## amorphous InGaZnO4 (cooled at 270 K/ps), O atom (bonded to 1 In, 1 Ga and 1 Zn; to 1 In, 2 Ga and 1 Zn without the defect; 1.43 Å from the defect) at an O vacancy (charge +2; the missing O was bonded to 1 In and 2 Ga; nearest metals Ga at 2.1 Å, In at 2.2 Å, Ga at 2.4 Å, Zn at 3.0 Å and Ga at 3.0 Å)
HSE06 on r2SCAN geometries results
remark: such values missed their lab check; a learned potential made the glass; includes a lasting rearrangement of the glass
C_Q(¹⁷O): 4.87 MHz